* hexagonal LaRu3B2 [P6/mmm, no. 191]: DFT (r2SCAN) net magnetic moment 0.00 μB per atom
* rhombohedral Ta2Be2C3 [R-3m, no. 166]: DFT (r2SCAN) volume 9.3 Å³ per atom
* monoclinic Fe2O2F [C2/c, no. 15]: r²SCAN+rVV10 formation energy -1.86 eV per atom
* cubic MnRhCuSb [F-43m, no. 216]: DFT (r2SCAN) formation energy -0.20 eV per atom